hexagonal NaCaSb (P-62m, No. 189) / r²SCAN / heat of formation -0.96 eV atom⁻¹
In5SnSb3Te (P1) / r2SCAN+rVV10 / heat of formation -0.20 eV atom⁻¹